First-principles data

compound  symmetry  system  experiment  method  remark  mean electron mass [m_e]
CdZnTe2  P-4m2  -2.4% biaxial strain in the (110) plane  -  PBEsol  -  0.07
In3GaS4  -  sheet, +0.5% biaxial strain in its plane  -  PBE  -  0.24
BaAl$_2$ZrO$_6$  I$\bar{4}$2m  -  -  PBE  -  2.10
tetragonal PbTiO3  P4mm  at 8 GPa  -  r2SCAN  doubtful  0.77
hexagonal YAlO3  P63/mmc  -  -  PBE  -  0.40
Pb$_3$Zr$_2$O$_7$  I4/mmm  external pressure of 12 GPa  -  mBJ  -  0.48
CSi5N8  I-4  -1.5% uniaxial strain along [001]  -  PBEsol  -  0.55
In$_2$GaAlS$_6$  P$\bar{6}$m2  -  -  PBEsol  -  0.09
NaPAsI  P4mm  -  -  r2SCAN+rVV10  -  0.29
InS  -  atomically thin sheet, uniaxial strain of +1.6% in the sheet plane, transverse to the shortest primitive vector  -  PBE+D2  -  0.24
6H-SiC  P63mc  +4.5% biaxial strain in the (0001) plane, other dimensions held  unstrained SiC (6H, P63mc): electron mass 0.69 m_e  WC  -  0.39
SnGe$_3$O$_8$  Cmmm  -  -  PBEsol  -  0.20
ScInGa2O6  Cm  -  -  PBEsol  -  0.30
YInAlN$_3$  P3m1  (0001)-plane biaxial strain: -2%  -  WC  -  0.42
Ge$_3$Si$_{13}$  Cm  under uniaxial strain of -2% in the [100] direction  -  GFN1-xTB (tight binding)  doubtful: the gap is so narrow that the bands may be inverted  0.32
Mg$_6$ZnS$_7$  R$\bar{3}$m  -  -  PBEsol+D3(BJ)  -  0.40
In$_5$P$_4$As  R3m  sheared by +6.75% between the [0001] and [1$\bar{1}$00] axes  -  r2SCAN  -  0.06
Ca4SnPbO8  P2/m  -1% biaxial strain in the (100) plane  -  r2SCAN  -  0.45
Cu$_3$In$_2$AlO$_6$  C2/m  (001)-plane biaxial strain: +1%  -  PBE  -  0.51
Mg$_2$TiGeO$_6$  R3  -  -  PBEsol  -  1.37
Mg$_2$HfGeO$_6$  R3  -  -  PBE  -  0.48
rutile SnO$_2$  P4$_2$/mnm  biaxially strained by +1.5% in the (110) plane, cell otherwise fixed  unstrained SnO2 (P42/mnm): electron mass 0.3 m_e (density-of-states)  GLLB-SC  -  0.23
CuAu-ordered Ga$_2$PAs  -  (001)-plane biaxial strain: +0.8%  -  PBE+D3  -  0.05
Zn$_2$SnGeO$_6$  R3  (0001)-plane biaxial strain: +0.75%  -  PBE  -  0.19